[DFT-HSE06] tetragonal (P42/nmc) HfO2 with Te on 12.5% of the cation sites, stress-free, one quasi-random Hf28Te4O64 cell (remark: the same calculation in r2SCAN+rVV10 missed its lab check; the tetragonal cell is distorted, and is tetragonal only on average): average low-frequency dielectric constant at constant strain = 34.3, minimum principal static dielectric constant (clamped, constant strain) = 21.4, middle eigenvalue of the static dielectric tensor at fixed strain = 33.8, highest principal static relative permittivity at constant strain = 47.7
[DFT-PBEsol] vacancy-compensated Yb-doped Hf0.5Zr0.5O2 (monoclinic, P21/c) with 6.25% Yb on cation sites and 1.56% vacancies on O sites, no applied stress, one SQS realization with cell contents Hf15Zr15Yb2O63: average low-frequency dielectric constant at constant strain = 19.1, minimum principal static dielectric constant (clamped, constant strain) = 16.0, middle eigenvalue of the static dielectric tensor at fixed strain = 19.9, highest principal static relative permittivity at constant strain = 21.4
[r2SCAN+rVV10] Er-doped polar orthorhombic HfO2 (Pca2₁) with Er on 6.25% of cation sites and charge-compensating vacancies on 1.56% of O sites, (111) thin film under -2% biaxial strain, one quasirandom Hf30Er2O63 supercell (remark: not checked against measurements): average low-frequency dielectric constant at constant strain = 20.0, ε_zz^S (static, z along the film normal) = 21.0, ε_∞ (mean) = 4.69, static dielectric constant along the long a axis at fixed strain = 17.7, strain-clamped static dielectric constant ε_bb = 21.0, ε_33^S (static, polar axis c) = 21.3
[DFT-r2SCAN] tetragonal P42/nmc phase of HfO2 with Si on 6.25% of the cation sublattice and charge-uncompensated vacancies on 1.56% of the O sublattice, no applied stress, one SQS realization with cell contents Hf30Si2O63 (remark: the same calculation in r2SCAN+rVV10 missed its lab check; the tetragonal cell is distorted, and is tetragonal only on average): average low-frequency dielectric constant at constant strain = 57.3, minimum principal static dielectric constant (clamped, constant strain) = 19.3, middle eigenvalue of the static dielectric tensor at fixed strain = 40.4, highest principal static relative permittivity at constant strain = 112.2